DFT results

According to r2SCAN, the (100) surface of gersdorffite-Pca21 (nickel arsenide sulfide) (5.6 Å film) has a D(E) averaged from about 0.2 eV below to about 0.2 eV above EF of 0.544 states/eV per atom.
At the MS2 level, RuGeSi (space group P4/nmm) shows a D(E) averaged from about 0.2 eV below to about 0.2 eV above EF of 0.241 states/eV per atom.
According to r2SCAN, the (001) surface of Ga4IrCa (space group Pmma) (6.9 Å film) has a D(E) averaged from about 0.2 eV below to about 0.2 eV above EF of 0.771 states/eV per atom.
At the HSE06 level, Ag2Au4Ca (space group I4/mmm) shows a D(E) averaged from about 0.2 eV below to about 0.2 eV above EF of 0.263 states/eV per atom.
At the r2SCAN level, the (100) surface of dicobalt boride (space group I4/mcm) (7.4 Å film) shows a D(E) averaged from about 0.2 eV below to about 0.2 eV above EF of 0.719 states/eV per atom, a spin polarization near the Fermi level of -70.39 % and a highest spin moment of any atom of 1.749 μ_B.
According to r2SCAN+rVV10, the (11-20) surface of Ga4CoRu2Sc (space group R-3m) (6.4 Å film) has a D(E) averaged from about 0.2 eV below to about 0.2 eV above EF of 0.688 states/eV per atom.
At the LDA level, Al2Ga2Co3 (space group R-3m) shows a D(E) averaged from about 0.2 eV below to about 0.2 eV above EF of 0.704 states/eV per atom.
At the PBEsol level, the (100) surface of Pd3Ca2Sb2 (space group C2/m) (9.9 Å film) shows a D(E) averaged from about 0.2 eV below to about 0.2 eV above EF of 0.541 states/eV per atom.
At the r2SCAN level, the (101) surface of Ga4CuAg (space group P4/mmm) (13.7 Å film) shows a D(E) averaged from about 0.2 eV below to about 0.2 eV above EF of 0.334 states/eV per atom.
According to r2SCAN, the (001) surface of ZnTi8Sb2 (space group C2/m) (6.4 Å film) has a D(E) averaged from about 0.2 eV below to about 0.2 eV above EF of 1.689 states/eV per atom.
According to PBEsol, the (10-11) surface of dititanium nitride (space group P-31m) (9.7 Å film) has a D(E) averaged from about 0.2 eV below to about 0.2 eV above EF of 0.936 states/eV per atom.
At the PBEsol level, the (110) surface of Ca2NiCuSn4 (space group Amm2) (7.8 Å film) shows a D(E) averaged from about 0.2 eV below to about 0.2 eV above EF of 0.630 states/eV per atom.
At the r2SCAN level, the (10-11) surface of VNi6Ge6 (space group P6/mmm) (7.5 Å film) shows a D(E) averaged from about 0.2 eV below to about 0.2 eV above EF of 0.574 states/eV per atom, a spin polarization near the Fermi level of -0.10 % and a highest spin moment of any atom of 2.439 μ_B.
At the HSE06 level, the (101) surface of AlZn5Ag4 (space group P4/mmm) (11.0 Å film) shows a D(E) averaged from about 0.2 eV below to about 0.2 eV above EF of 0.228 states/eV per atom.
According to r2SCAN, a slab model of the (100) surface of Zr2Ge (about 10 Å thick, with Ti for the outermost Zr) has a D(E) averaged from about 0.2 eV below to about 0.2 eV above EF of 0.801 states/eV per atom, a spin polarization near the Fermi level of 4.30 % and a highest spin moment of any atom of 1.140 μ_B.
According to r2SCAN+SOC, the (11-20) surface of InZr2N (space group R-3m) (8.1 Å film) has a D(E) averaged from about 0.2 eV below to about 0.2 eV above EF of 0.542 states/eV per atom.
According to r2SCAN, the (10-10) surface of Zr2Hf (space group P6/mmm) (12.9 Å film) has a D(E) averaged from about 0.2 eV below to about 0.2 eV above EF of 0.927 states/eV per atom.
At the r2SCAN level, the (010) surface of Fr2N2Br (space group C2/m) (7.4 Å film) shows a D(E) averaged from about 0.2 eV below to about 0.2 eV above EF of 0.552 states/eV per atom.
At the r2SCAN level, the (100) surface of YZn2Ga2 (space group I4/mmm) (10.1 Å film) (remark: doubtful) shows a D(E) averaged from about 0.2 eV below to about 0.2 eV above EF of 0.493 states/eV per atom.
According to HSE06, the (100) surface of PtFe2Ta (space group I-4m2) (3.7 Å film) has a D(E) averaged from about 0.2 eV below to about 0.2 eV above EF of 0.503 states/eV per atom, a spin polarization near the Fermi level of -38.05 % and a highest spin moment of any atom of 3.260 μ_B.
According to HISS+SOC, the (110) surface of FeMoV2 (space group Fm-3m) (8.3 Å film) has a D(E) averaged from about 0.2 eV below to about 0.2 eV above EF of 0.483 states/eV per atom.
At the LDA level, Al3Cu2Ru (space group P4/mmm) shows a D(E) averaged from about 0.2 eV below to about 0.2 eV above EF of 0.198 states/eV per atom.
According to r2SCAN, the (010) surface of InGeTe3 (space group P2_1/m) (6.4 Å film) (remark: doubtful) has a D(E) averaged from about 0.2 eV below to about 0.2 eV above EF of 0.517 states/eV per atom.
According to r2SCAN, a slab model of the (110) surface of VNb4C5 (about 9 Å thick ({321} on the underlying cubic axes)) has a D(E) averaged from about 0.2 eV below to about 0.2 eV above EF of 0.404 states/eV per atom.
At the PBEsol level, the (100) surface of Al5Co2Ta (space group I4/mmm) (3.9 Å film) shows a D(E) averaged from about 0.2 eV below to about 0.2 eV above EF of 0.988 states/eV per atom, a spin polarization near the Fermi level of -21.45 % and a highest spin moment of any atom of 0.566 μ_B.
At the BEEF-vdW level, the (100) surface of In7Pd2Sc (space group I4/mmm) (4.5 Å film) shows a D(E) averaged from about 0.2 eV below to about 0.2 eV above EF of 0.721 states/eV per atom.
At the LDA level, the (110) surface of NiPS (space group Pca2_1) (7.7 Å film) shows a D(E) averaged from about 0.2 eV below to about 0.2 eV above EF of 0.441 states/eV per atom.
At the r2SCAN+D3(BJ) level, the (110) surface of Ti2Nb2CN3 (space group P4/mmm) (10.8 Å film) shows a D(E) averaged from about 0.2 eV below to about 0.2 eV above EF of 0.389 states/eV per atom.
At the MS0 level, the (10-10) surface of ordered Ba0.5Sr0.5 (space group P-3m1) (11.0 Å film) (remark: doubtful) shows a D(E) averaged from about 0.2 eV below to about 0.2 eV above EF of 1.699 states/eV per atom.
At the PBEsol level, the (11-20) surface of Al2Sc (space group P6/mmm) (11.1 Å film) (remark: doubtful) shows a D(E) averaged from about 0.2 eV below to about 0.2 eV above EF of 0.564 states/eV per atom.
According to SCAN+rVV10, the (10-10) surface of Ga3Pd2Y3Ge (space group P-62m) (19.1 Å film) has a D(E) averaged from about 0.2 eV below to about 0.2 eV above EF of 0.425 states/eV per atom.
At the LDA level, the (010) surface of NiCu2O3 (space group Pmmn) (9.3 Å film) (remark: not the ground state) shows a D(E) averaged from about 0.2 eV below to about 0.2 eV above EF of 0.873 states/eV per atom and a spin polarization near the Fermi level of 0.58 %.